Relaxed structures from a DFT study of Ni at the Σ13 (510)[001] symmetric tilt grain boundary in fcc Cu

They can include metastable forms and reference structures, such as a clean host or a free molecule. Learned potentials proposed many of the starting structures, and made any amorphous part.

A periodic cell (204 Cu and 1 Ni atoms), relaxed in r2SCAN with the first 36 atoms held:
205
Lattice="10.727 0 0 0 9.1162 0 0 0 24.288" pbc="T T T"
Cu 2.682 0.606 0
Cu 6.257 0.606 0
Cu 9.833 0.606 0
Cu 0.894 4.289 0
Cu 4.47 4.289 0
Cu 8.045 4.289 0
Cu 2.682 6.128 0
Cu 6.257 6.128 0
Cu 9.833 6.128 0
Cu 0.894 7.963 0
Cu 4.47 7.963 0
Cu 8.045 7.963 0
Cu 2.682 2.718 1.156
Cu 6.257 2.718 1.156
Cu 9.833 2.718 1.156
Cu 0.894 0.916 1.518
Cu 4.47 0.916 1.518
Cu 8.045 0.916 1.518
Cu 2.682 8.123 1.769
Cu 6.257 8.123 1.769
Cu 9.833 8.123 1.769
Cu 0.894 6.397 1.901
Cu 4.47 6.397 1.901
Cu 8.045 6.397 1.901
Cu 0.894 6.397 22.387
Cu 4.47 6.397 22.387
Cu 8.045 6.397 22.387
Cu 2.682 8.123 22.519
Cu 6.257 8.123 22.519
Cu 9.833 8.123 22.519
Cu 0.894 0.916 22.77
Cu 4.47 0.916 22.77
Cu 8.045 0.916 22.77
Cu 2.682 2.718 23.132
Cu 6.257 2.718 23.132
Cu 9.833 2.718 23.132
Cu 2.682 4.811 2.233
Cu 6.257 4.81 2.239
Cu 9.834 4.81 2.238
Cu 0.896 3.078 2.738
Cu 4.47 3.078 2.739
Cu 8.046 3.079 2.738
Cu 6.256 1.21 3.146
Cu 9.836 1.21 3.146
Cu 2.683 1.208 3.15
Cu 0.899 8.508 3.484
Cu 4.467 8.509 3.483
Cu 8.047 8.508 3.478
Cu 2.682 6.78 3.805
Cu 6.254 6.78 3.802
Cu 9.839 6.78 3.802
Cu 0.9 5.111 4.102
Cu 4.466 5.111 4.102
Cu 8.048 5.111 4.104
Cu 2.683 3.381 4.434
Cu 6.257 3.375 4.435
Cu 9.838 3.375 4.435
Cu 0.898 1.582 4.814
Cu 4.47 1.581 4.815
Cu 8.048 1.578 4.807
Cu 2.685 8.902 5.213
Cu 6.257 8.905 5.193
Cu 9.84 8.904 5.194
Cu 0.907 7.143 5.59
Cu 4.463 7.143 5.587
Cu 8.05 7.148 5.567
Cu 2.684 5.408 5.922
Cu 6.247 5.407 5.907
Cu 9.852 5.407 5.908
Cu 0.899 3.688 6.212
Cu 4.472 3.686 6.209
Cu 8.05 3.674 6.197
Cu 6.262 1.94 6.528
Cu 9.837 1.941 6.529
Cu 2.686 1.961 6.524
Cu 0.896 0.182 6.909
Cu 4.477 0.18 6.91
Cu 8.05 0.186 6.901
Cu 2.688 7.496 7.34
Cu 6.263 7.514 7.28
Cu 9.837 7.512 7.284
Cu 8.051 5.708 7.628
Cu 0.916 5.715 7.719
Cu 4.458 5.714 7.71
Cu 2.687 3.995 8.036
Cu 6.268 3.974 8.011
Cu 9.833 3.975 8.012
Cu 0.889 2.308 8.307
Cu 4.488 2.307 8.306
Cu 8.052 2.305 8.314
Cu 2.689 0.606 8.584
Cu 6.27 0.577 8.626
Cu 9.833 0.577 8.627
Cu 0.876 7.878 8.97
Cu 4.503 7.873 8.975
Cu 8.051 7.884 8.957
Cu 6.318 6.026 9.319
Cu 9.777 6.023 9.331
Cu 2.698 6.011 9.535
Cu 0.881 4.253 9.886
Cu 4.498 4.253 9.88
Cu 8.049 4.283 9.894
Cu 2.69 2.635 10.165
Cu 6.29 2.672 10.22
Cu 9.816 2.674 10.22
Cu 8.054 0.949 10.352
Cu 0.879 0.966 10.356
Cu 4.502 0.964 10.355
Cu 2.69 8.315 10.502
Cu 6.277 8.197 10.614
Cu 9.829 8.196 10.613
Cu 0.717 6.344 10.961
Cu 4.68 6.329 10.984
Cu 8.037 6.387 10.984
Cu 2.695 4.408 11.935
Cu 6.273 1.098 12.146
Cu 9.838 1.099 12.144
Cu 2.691 1.18 12.135
Cu 0.806 2.906 12.142
Cu 4.579 2.904 12.141
Cu 8.055 2.89 12.14
Cu 9.735 4.746 12.097
Cu 8.056 8.49 12.146
Cu 6.376 4.748 12.18
Ni 2.69 6.689 12.189
Cu 0.938 8.469 12.155
Cu 4.445 8.469 12.153
Cu 0.66 6.355 13.323
Cu 4.699 6.37 13.348
Cu 8.075 6.399 13.311
Cu 6.29 8.219 13.691
Cu 9.824 8.226 13.693
Cu 2.694 8.354 13.809
Cu 0.892 0.996 13.93
Cu 4.494 0.997 13.929
Cu 8.056 0.963 13.938
Cu 2.692 2.721 14.04
Cu 6.295 2.691 14.059
Cu 9.82 2.688 14.058
Cu 0.868 4.282 14.402
Cu 4.515 4.282 14.397
Cu 8.062 4.296 14.393
Cu 2.681 6.042 14.754
Cu 6.347 6.044 14.977
Cu 9.775 6.049 14.993
Cu 0.876 7.901 15.321
Cu 4.507 7.907 15.326
Cu 8.056 7.906 15.346
Cu 6.268 0.604 15.664
Cu 9.841 0.604 15.666
Cu 2.691 0.653 15.703
Cu 0.896 2.336 15.972
Cu 4.485 2.337 15.971
Cu 8.054 2.321 15.973
Cu 2.691 4.014 16.231
Cu 6.275 3.989 16.277
Cu 9.834 3.986 16.279
Cu 0.921 5.732 16.576
Cu 4.46 5.734 16.565
Cu 8.054 5.724 16.678
Cu 2.69 7.521 16.947
Cu 6.265 7.533 17.01
Cu 9.843 7.536 17.015
Cu 0.902 0.206 17.38
Cu 4.476 0.207 17.38
Cu 8.052 0.207 17.392
Cu 2.688 1.983 17.768
Cu 6.261 1.957 17.761
Cu 9.841 1.956 17.763
Cu 0.904 3.701 18.077
Cu 4.472 3.703 18.075
Cu 8.05 3.684 18.096
Cu 2.689 5.422 18.36
Cu 6.244 5.42 18.378
Cu 9.857 5.419 18.38
Cu 0.912 7.158 18.7
Cu 4.463 7.158 18.696
Cu 8.05 7.164 18.724
Cu 2.687 8.915 19.078
Cu 6.256 8.917 19.096
Cu 9.843 8.918 19.098
Cu 0.9 1.593 19.478
Cu 4.47 1.595 19.477
Cu 8.048 1.589 19.485
Cu 2.685 3.393 19.856
Cu 6.256 3.385 19.854
Cu 9.84 3.385 19.855
Cu 0.903 5.119 20.185
Cu 4.466 5.119 20.185
Cu 8.047 5.12 20.182
Cu 2.685 6.786 20.483
Cu 6.254 6.786 20.485
Cu 9.841 6.786 20.486
Cu 0.901 8.514 20.806
Cu 4.467 8.514 20.805
Cu 8.047 8.515 20.812
Cu 2.683 1.215 21.14
Cu 6.256 1.216 21.143
Cu 9.837 1.216 21.143
Cu 0.896 3.084 21.551
Cu 4.469 3.084 21.551
Cu 8.046 3.085 21.55
Cu 9.833 4.812 22.05
Cu 2.681 4.814 22.058
Cu 6.256 4.812 22.05

A periodic cell (203 Cu and 1 Ni atoms), relaxed in r2SCAN with the first 36 atoms held:
204
Lattice="10.727 0 0 0 9.1162 0 0 0 24.288" pbc="T T T"
Cu 2.682 0.606 0
Cu 6.257 0.606 0
Cu 9.833 0.606 0
Cu 0.894 4.289 0
Cu 4.47 4.289 0
Cu 8.045 4.289 0
Cu 2.682 6.128 0
Cu 6.257 6.128 0
Cu 9.833 6.128 0
Cu 0.894 7.963 0
Cu 4.47 7.963 0
Cu 8.045 7.963 0
Cu 2.682 2.718 1.156
Cu 6.257 2.718 1.156
Cu 9.833 2.718 1.156
Cu 0.894 0.916 1.518
Cu 4.47 0.916 1.518
Cu 8.045 0.916 1.518
Cu 2.682 8.123 1.769
Cu 6.257 8.123 1.769
Cu 9.833 8.123 1.769
Cu 0.894 6.397 1.901
Cu 4.47 6.397 1.901
Cu 8.045 6.397 1.901
Cu 0.894 6.397 22.387
Cu 4.47 6.397 22.387
Cu 8.045 6.397 22.387
Cu 2.682 8.123 22.519
Cu 6.257 8.123 22.519
Cu 9.833 8.123 22.519
Cu 0.894 0.916 22.77
Cu 4.47 0.916 22.77
Cu 8.045 0.916 22.77
Cu 2.682 2.718 23.132
Cu 6.257 2.718 23.132
Cu 9.833 2.718 23.132
Cu 2.682 4.81 2.247
Cu 6.258 4.81 2.247
Cu 9.833 4.81 2.247
Cu 0.895 3.079 2.748
Cu 4.471 3.079 2.748
Cu 8.046 3.079 2.748
Cu 2.683 1.214 3.155
Cu 6.258 1.214 3.157
Cu 9.834 1.214 3.155
Cu 0.896 8.515 3.489
Cu 4.471 8.515 3.489
Cu 8.047 8.515 3.489
Cu 2.683 6.787 3.811
Cu 6.259 6.788 3.811
Cu 9.835 6.787 3.81
Cu 0.896 5.117 4.115
Cu 4.471 5.117 4.114
Cu 8.047 5.117 4.114
Cu 2.684 3.382 4.452
Cu 6.26 3.382 4.452
Cu 9.836 3.382 4.452
Cu 0.897 1.587 4.83
Cu 4.472 1.587 4.831
Cu 8.049 1.587 4.831
Cu 2.685 8.915 5.216
Cu 6.261 8.915 5.217
Cu 9.837 8.915 5.215
Cu 0.898 7.16 5.597
Cu 4.473 7.159 5.596
Cu 8.05 7.159 5.596
Cu 2.685 5.421 5.927
Cu 6.261 5.421 5.926
Cu 9.838 5.421 5.928
Cu 0.898 3.693 6.226
Cu 4.473 3.693 6.225
Cu 8.051 3.693 6.226
Cu 2.685 1.956 6.557
Cu 6.262 1.955 6.557
Cu 9.838 1.956 6.557
Cu 0.899 0.202 6.936
Cu 4.474 0.199 6.936
Cu 8.051 0.199 6.936
Cu 2.687 7.528 7.321
Cu 6.263 7.527 7.323
Cu 9.839 7.529 7.321
Cu 0.9 5.73 7.702
Cu 4.474 5.732 7.7
Cu 8.052 5.733 7.7
Cu 2.685 3.996 8.04
Cu 6.264 3.997 8.035
Cu 9.842 3.996 8.041
Cu 0.901 2.331 8.345
Cu 4.475 2.327 8.341
Cu 8.054 2.327 8.341
Cu 2.687 0.602 8.663
Cu 6.265 0.598 8.663
Cu 9.842 0.602 8.663
Cu 0.901 7.906 8.995
Cu 4.476 7.9 8.996
Cu 8.054 7.901 8.996
Cu 2.684 6.035 9.401
Cu 6.264 6.032 9.406
Cu 9.844 6.036 9.399
Cu 0.902 4.3 9.938
Cu 4.476 4.302 9.899
Cu 8.055 4.302 9.9
Cu 6.265 2.717 10.245
Cu 2.686 2.72 10.261
Cu 9.845 2.72 10.261
Cu 0.903 1.002 10.387
Cu 4.477 0.992 10.381
Cu 8.055 0.993 10.381
Cu 2.689 8.199 10.63
Cu 6.266 8.194 10.633
Cu 9.842 8.2 10.631
Cu 0.9 6.405 10.991
Cu 4.469 6.391 10.991
Cu 8.061 6.391 10.991
Cu 6.266 1.148 12.147
Cu 2.689 1.152 12.147
Cu 9.845 1.151 12.148
Ni 0.902 2.939 12.146
Cu 4.482 2.988 12.144
Cu 8.05 2.986 12.145
Cu 2.649 4.787 12.136
Cu 6.266 4.828 12.138
Cu 9.879 4.787 12.14
Cu 0.903 8.512 12.148
Cu 4.477 8.505 12.148
Cu 8.056 8.506 12.148
Cu 0.903 6.406 13.301
Cu 4.471 6.391 13.299
Cu 8.062 6.391 13.299
Cu 2.691 8.198 13.665
Cu 6.267 8.194 13.663
Cu 9.843 8.199 13.665
Cu 0.904 1.002 13.907
Cu 4.477 0.993 13.913
Cu 8.056 0.993 13.913
Cu 2.687 2.722 14.028
Cu 6.267 2.72 14.044
Cu 9.847 2.722 14.029
Cu 0.905 4.301 14.352
Cu 4.478 4.303 14.39
Cu 8.057 4.303 14.39
Cu 2.687 6.035 14.892
Cu 6.266 6.032 14.886
Cu 9.846 6.035 14.892
Cu 0.903 7.906 15.298
Cu 4.478 7.9 15.296
Cu 8.054 7.901 15.297
Cu 2.688 0.604 15.629
Cu 6.265 0.6 15.628
Cu 9.843 0.603 15.629
Cu 0.902 2.334 15.947
Cu 4.476 2.329 15.95
Cu 8.054 2.329 15.95
Cu 2.687 3.995 16.25
Cu 6.266 3.996 16.256
Cu 9.844 3.995 16.25
Cu 0.901 5.73 16.588
Cu 4.476 5.732 16.591
Cu 8.053 5.733 16.591
Cu 2.689 7.528 16.969
Cu 6.265 7.527 16.967
Cu 9.841 7.529 16.968
Cu 0.9 0.204 17.355
Cu 4.475 0.201 17.354
Cu 8.052 0.201 17.354
Cu 2.687 1.955 17.734
Cu 6.263 1.954 17.734
Cu 9.839 1.955 17.734
Cu 0.899 3.693 18.066
Cu 4.473 3.693 18.067
Cu 8.051 3.693 18.067
Cu 2.687 5.421 18.361
Cu 6.263 5.422 18.362
Cu 9.839 5.421 18.361
Cu 0.898 7.161 18.692
Cu 4.474 7.161 18.694
Cu 8.05 7.161 18.694
Cu 2.685 8.915 19.074
Cu 6.261 8.914 19.073
Cu 9.837 8.915 19.074
Cu 0.896 1.587 19.462
Cu 4.471 1.587 19.46
Cu 8.049 1.587 19.46
Cu 2.684 3.381 19.838
Cu 6.26 3.381 19.837
Cu 9.836 3.381 19.837
Cu 0.896 5.118 20.174
Cu 4.471 5.118 20.174
Cu 8.047 5.118 20.174
Cu 2.684 6.786 20.478
Cu 6.26 6.787 20.478
Cu 9.836 6.786 20.478
Cu 0.896 8.514 20.8
Cu 4.471 8.515 20.8
Cu 8.047 8.515 20.801
Cu 2.683 1.213 21.134
Cu 6.259 1.213 21.132
Cu 9.834 1.213 21.134
Cu 0.894 3.079 21.54
Cu 4.47 3.079 21.54
Cu 8.046 3.079 21.54
Cu 2.681 4.81 22.043
Cu 6.257 4.809 22.042
Cu 9.832 4.81 22.043

A periodic cell (203 Cu and 1 Ni atoms), relaxed in r2SCAN with the first 36 atoms held:
204
Lattice="10.727 0 0 0 9.1162 0 0 0 24.288" pbc="T T T"
Cu 2.682 0.606 0
Cu 6.257 0.606 0
Cu 9.833 0.606 0
Cu 0.894 4.289 0
Cu 4.47 4.289 0
Cu 8.045 4.289 0
Cu 2.682 6.128 0
Cu 6.257 6.128 0
Cu 9.833 6.128 0
Cu 0.894 7.963 0
Cu 4.47 7.963 0
Cu 8.045 7.963 0
Cu 2.682 2.718 1.156
Cu 6.257 2.718 1.156
Cu 9.833 2.718 1.156
Cu 0.894 0.916 1.518
Cu 4.47 0.916 1.518
Cu 8.045 0.916 1.518
Cu 2.682 8.123 1.769
Cu 6.257 8.123 1.769
Cu 9.833 8.123 1.769
Cu 0.894 6.397 1.901
Cu 4.47 6.397 1.901
Cu 8.045 6.397 1.901
Cu 0.894 6.397 22.387
Cu 4.47 6.397 22.387
Cu 8.045 6.397 22.387
Cu 2.682 8.123 22.519
Cu 6.257 8.123 22.519
Cu 9.833 8.123 22.519
Cu 0.894 0.916 22.77
Cu 4.47 0.916 22.77
Cu 8.045 0.916 22.77
Cu 2.682 2.718 23.132
Cu 6.257 2.718 23.132
Cu 9.833 2.718 23.132
Cu 2.682 4.81 2.246
Cu 6.258 4.81 2.246
Cu 9.834 4.81 2.246
Cu 0.895 3.08 2.747
Cu 4.47 3.08 2.748
Cu 8.046 3.08 2.748
Cu 2.683 1.214 3.154
Cu 6.259 1.215 3.155
Cu 9.834 1.214 3.154
Cu 0.896 8.516 3.489
Cu 4.471 8.516 3.489
Cu 8.047 8.516 3.489
Cu 2.683 6.787 3.81
Cu 6.259 6.788 3.811
Cu 9.835 6.788 3.81
Cu 0.896 5.117 4.114
Cu 4.471 5.118 4.114
Cu 8.048 5.118 4.114
Cu 2.683 3.383 4.452
Cu 6.26 3.384 4.453
Cu 9.836 3.383 4.452
Cu 0.897 1.588 4.828
Cu 4.472 1.589 4.828
Cu 8.049 1.589 4.828
Cu 2.685 8.916 5.215
Cu 6.261 8.917 5.214
Cu 9.837 8.917 5.215
Cu 0.898 7.159 5.596
Cu 4.472 7.16 5.594
Cu 8.051 7.16 5.594
Cu 2.683 5.422 5.927
Cu 6.261 5.422 5.927
Cu 9.84 5.422 5.928
Cu 0.898 3.694 6.226
Cu 4.47 3.695 6.227
Cu 8.054 3.695 6.228
Cu 2.685 1.958 6.555
Cu 6.262 1.958 6.553
Cu 9.839 1.958 6.555
Cu 0.899 0.203 6.933
Cu 4.474 0.203 6.931
Cu 8.052 0.203 6.931
Cu 2.686 7.527 7.322
Cu 6.263 7.53 7.316
Cu 9.84 7.528 7.322
Cu 0.9 5.732 7.709
Cu 4.471 5.732 7.698
Cu 8.055 5.732 7.698
Cu 2.675 4 8.046
Cu 6.263 3.997 8.035
Cu 9.852 4 8.046
Cu 0.902 2.333 8.344
Cu 4.473 2.33 8.337
Cu 8.056 2.33 8.337
Cu 2.688 0.601 8.659
Cu 6.265 0.605 8.657
Cu 9.841 0.602 8.66
Cu 0.901 7.906 8.99
Cu 4.477 7.905 8.988
Cu 8.053 7.905 8.988
Cu 2.688 6.028 9.409
Cu 6.264 6.04 9.387
Cu 9.838 6.028 9.409
Ni 0.901 4.314 9.892
Cu 4.48 4.305 9.903
Cu 8.05 4.303 9.904
Cu 2.678 2.727 10.24
Cu 6.264 2.715 10.243
Cu 9.854 2.726 10.24
Cu 0.903 0.988 10.377
Cu 4.473 0.997 10.379
Cu 8.058 0.998 10.379
Cu 2.691 8.197 10.628
Cu 6.266 8.208 10.626
Cu 9.84 8.199 10.628
Cu 0.899 6.4 10.974
Cu 4.493 6.404 10.982
Cu 8.036 6.404 10.982
Cu 2.677 4.823 12.005
Cu 9.852 4.823 12.008
Cu 2.688 1.153 12.144
Cu 6.266 1.153 12.148
Cu 9.844 1.153 12.144
Cu 0.902 2.996 12.128
Cu 4.474 2.989 12.145
Cu 8.058 2.989 12.145
Cu 6.265 4.825 12.15
Cu 0.903 8.504 12.146
Cu 4.478 8.509 12.148
Cu 8.054 8.509 12.148
Cu 0.905 6.379 13.286
Cu 4.459 6.386 13.292
Cu 8.074 6.386 13.292
Cu 2.689 8.195 13.661
Cu 6.267 8.189 13.659
Cu 9.845 8.195 13.662
Cu 0.903 0.994 13.911
Cu 4.477 0.994 13.913
Cu 8.056 0.994 13.913
Cu 2.688 2.719 14.044
Cu 6.267 2.721 14.043
Cu 9.846 2.718 14.045
Cu 0.904 4.302 14.399
Cu 4.477 4.303 14.391
Cu 8.059 4.303 14.391
Cu 2.685 6.035 14.897
Cu 6.266 6.029 14.876
Cu 9.849 6.035 14.896
Cu 0.903 7.896 15.293
Cu 4.477 7.897 15.292
Cu 8.055 7.897 15.292
Cu 2.689 0.597 15.629
Cu 6.265 0.597 15.625
Cu 9.841 0.597 15.629
Cu 0.901 2.326 15.954
Cu 4.477 2.326 15.953
Cu 8.053 2.326 15.953
Cu 2.691 3.995 16.257
Cu 6.265 3.996 16.255
Cu 9.84 3.995 16.257
Cu 0.901 5.731 16.599
Cu 4.478 5.732 16.591
Cu 8.051 5.733 16.59
Cu 2.69 7.527 16.97
Cu 6.265 7.525 16.963
Cu 9.84 7.527 16.969
Cu 0.9 0.198 17.354
Cu 4.476 0.198 17.353
Cu 8.05 0.198 17.353
Cu 2.687 1.952 17.736
Cu 6.262 1.952 17.734
Cu 9.838 1.952 17.736
Cu 0.898 3.691 18.07
Cu 4.475 3.692 18.068
Cu 8.049 3.692 18.068
Cu 2.688 5.421 18.364
Cu 6.262 5.421 18.362
Cu 9.837 5.421 18.364
Cu 0.898 7.16 18.695
Cu 4.475 7.16 18.694
Cu 8.049 7.159 18.694
Cu 2.686 8.913 19.075
Cu 6.261 8.912 19.073
Cu 9.836 8.913 19.075
Cu 0.896 1.585 19.462
Cu 4.472 1.585 19.461
Cu 8.047 1.585 19.461
Cu 2.685 3.38 19.837
Cu 6.26 3.38 19.837
Cu 9.835 3.38 19.837
Cu 0.896 5.118 20.175
Cu 4.472 5.117 20.175
Cu 8.046 5.117 20.175
Cu 2.685 6.786 20.479
Cu 6.26 6.786 20.479
Cu 9.835 6.786 20.479
Cu 0.896 8.514 20.801
Cu 4.472 8.514 20.801
Cu 8.047 8.514 20.801
Cu 2.683 1.212 21.134
Cu 6.259 1.212 21.133
Cu 9.834 1.212 21.134
Cu 0.895 3.079 21.539
Cu 4.47 3.078 21.54
Cu 8.046 3.078 21.54
Cu 2.681 4.809 22.043
Cu 6.256 4.809 22.043
Cu 9.832 4.809 22.043

A slab (203 Cu and 1 Ni atoms), relaxed in r2SCAN with the first 36 atoms held:
204
Lattice="10.727 0 0 0 9.1162 0 0 0 36.42" pbc="T T F"
Cu 0.897 6.409 17.013
Cu 4.473 6.409 17.013
Cu 8.048 6.409 17.013
Cu 2.685 8.138 17.146
Cu 6.261 8.138 17.146
Cu 9.836 8.138 17.146
Cu 0.897 0.931 17.391
Cu 4.473 0.931 17.391
Cu 8.048 0.931 17.391
Cu 2.685 2.721 17.74
Cu 6.261 2.721 17.74
Cu 9.836 2.721 17.74
Cu 2.685 0.624 18.911
Cu 6.261 0.624 18.911
Cu 9.836 0.624 18.911
Cu 0.897 4.307 18.859
Cu 4.473 4.307 18.859
Cu 8.048 4.307 18.859
Cu 2.685 6.146 18.915
Cu 6.261 6.146 18.915
Cu 9.836 6.146 18.915
Cu 0.897 7.982 18.912
Cu 4.473 7.982 18.912
Cu 8.048 7.982 18.912
Cu 2.685 2.747 20.052
Cu 6.261 2.747 20.052
Cu 9.836 2.747 20.052
Cu 0.897 0.942 20.418
Cu 4.473 0.942 20.418
Cu 8.048 0.942 20.418
Cu 2.685 8.139 20.676
Cu 6.261 8.139 20.676
Cu 9.836 8.139 20.676
Cu 0.897 6.412 20.809
Cu 4.473 6.412 20.809
Cu 8.048 6.412 20.809
Cu 0.903 8.666 6.488
Cu 4.479 8.666 6.488
Cu 8.055 8.666 6.488
Cu 2.691 1.253 6.798
Cu 6.267 1.253 6.798
Cu 9.842 1.253 6.798
Cu 0.903 2.986 7.113
Cu 4.479 2.986 7.113
Cu 8.055 2.986 7.113
Cu 2.691 4.727 7.43
Cu 6.267 4.727 7.43
Cu 9.842 4.727 7.43
Cu 0.903 6.476 7.716
Cu 4.479 6.476 7.716
Cu 8.054 6.476 7.716
Cu 2.691 8.203 8.066
Cu 6.266 8.203 8.065
Cu 9.842 8.203 8.066
Cu 0.903 0.898 8.487
Cu 4.479 0.898 8.487
Cu 8.055 0.898 8.487
Cu 2.691 2.661 8.823
Cu 6.267 2.661 8.823
Cu 9.843 2.661 8.823
Cu 0.904 4.413 9.139
Cu 4.479 4.413 9.139
Cu 8.055 4.413 9.139
Cu 2.692 6.15 9.476
Cu 6.267 6.15 9.475
Cu 9.843 6.15 9.475
Cu 0.904 7.896 9.842
Cu 4.479 7.896 9.842
Cu 8.055 7.896 9.842
Cu 2.692 0.538 10.216
Cu 6.267 0.538 10.216
Cu 9.843 0.538 10.216
Cu 0.903 2.303 10.576
Cu 4.479 2.303 10.576
Cu 8.055 2.303 10.576
Cu 2.692 4.047 10.915
Cu 6.268 4.047 10.915
Cu 9.843 4.047 10.915
Cu 0.903 5.784 11.242
Cu 4.479 5.784 11.242
Cu 8.055 5.784 11.242
Cu 2.691 7.535 11.584
Cu 6.266 7.535 11.584
Cu 9.842 7.535 11.584
Cu 0.902 0.185 11.957
Cu 4.478 0.185 11.958
Cu 8.053 0.185 11.958
Cu 2.689 1.947 12.335
Cu 6.265 1.947 12.335
Cu 9.841 1.947 12.334
Cu 0.901 3.702 12.685
Cu 4.477 3.702 12.685
Cu 8.053 3.702 12.685
Cu 2.689 5.443 13.008
Cu 6.264 5.443 13.008
Cu 9.84 5.443 13.008
Cu 0.9 7.178 13.334
Cu 4.476 7.178 13.334
Cu 8.052 7.178 13.334
Cu 2.688 8.922 13.688
Cu 6.263 8.922 13.688
Cu 9.839 8.922 13.688
Cu 0.9 1.591 14.066
Cu 4.475 1.591 14.067
Cu 8.051 1.591 14.066
Cu 2.687 3.384 14.448
Cu 6.263 3.384 14.448
Cu 9.839 3.384 14.448
Cu 0.899 5.127 14.8
Cu 4.475 5.127 14.8
Cu 8.051 5.127 14.8
Cu 2.687 6.802 15.113
Cu 6.262 6.802 15.112
Cu 9.838 6.802 15.112
Cu 0.898 8.53 15.427
Cu 4.474 8.531 15.427
Cu 8.05 8.531 15.427
Cu 2.686 1.22 15.746
Cu 6.262 1.22 15.746
Cu 9.837 1.22 15.746
Cu 0.898 3.086 16.152
Cu 4.473 3.086 16.152
Cu 8.05 3.086 16.152
Cu 2.684 4.819 16.667
Cu 6.26 4.819 16.667
Cu 9.836 4.819 16.667
Cu 2.684 4.826 21.162
Cu 6.26 4.825 21.164
Cu 9.836 4.826 21.162
Cu 0.898 3.092 21.659
Cu 4.473 3.094 21.657
Cu 8.049 3.093 21.658
Cu 2.684 1.237 22.054
Cu 6.261 1.238 22.054
Cu 9.838 1.237 22.054
Cu 0.898 8.54 22.383
Cu 4.472 8.541 22.383
Cu 8.05 8.541 22.383
Cu 2.684 6.807 22.714
Cu 6.261 6.807 22.714
Cu 9.836 6.807 22.714
Cu 0.897 5.13 23.021
Cu 4.471 5.131 23.021
Cu 8.049 5.131 23.021
Cu 2.685 3.394 23.363
Cu 6.261 3.393 23.364
Cu 9.838 3.394 23.363
Cu 0.898 1.6 23.745
Cu 4.473 1.601 23.739
Cu 8.051 1.601 23.739
Cu 2.685 8.937 24.112
Cu 6.263 8.938 24.109
Cu 9.84 8.937 24.113
Cu 0.9 7.185 24.48
Cu 4.473 7.186 24.481
Cu 8.053 7.186 24.481
Cu 2.686 5.443 24.823
Cu 6.263 5.441 24.82
Cu 9.841 5.443 24.823
Cu 0.9 3.71 25.14
Cu 4.475 3.707 25.137
Cu 8.053 3.707 25.137
Cu 2.688 1.966 25.474
Cu 6.264 1.966 25.473
Cu 9.841 1.966 25.474
Cu 4.475 0.203 25.841
Cu 8.051 0.203 25.841
Cu 0.9 0.194 25.855
Cu 2.681 7.547 26.223
Cu 6.264 7.544 26.214
Cu 9.847 7.547 26.223
Cu 0.901 5.802 26.588
Cu 4.476 5.791 26.58
Cu 8.052 5.791 26.579
Cu 2.685 4.057 26.925
Cu 6.264 4.054 26.923
Cu 9.842 4.057 26.925
Cu 0.9 2.325 27.247
Cu 4.473 2.322 27.25
Cu 8.055 2.322 27.25
Cu 2.681 0.561 27.57
Cu 6.263 0.571 27.574
Cu 9.845 0.561 27.57
Ni 0.9 7.912 27.941
Cu 4.481 7.916 27.926
Cu 8.045 7.915 27.926
Cu 2.68 6.109 28.347
Cu 9.845 6.11 28.347
Cu 6.262 6.094 28.359
Cu 0.899 4.373 28.696
Cu 4.468 4.375 28.692
Cu 8.057 4.375 28.692
Cu 2.682 2.628 28.963
Cu 6.264 2.632 28.963
Cu 9.844 2.628 28.962
Cu 0.899 0.883 29.266
Cu 4.473 0.893 29.28
Cu 8.054 0.892 29.28
Cu 2.683 8.274 29.591
Cu 6.262 8.276 29.609
Cu 9.843 8.273 29.59
Cu 0.899 6.578 29.919
Cu 4.471 6.573 29.924
Cu 8.054 6.574 29.924
